* InTeI [P21/c], sheet, 1 layer: r²SCAN+D4 CBM depth below vacuum 4.0 eV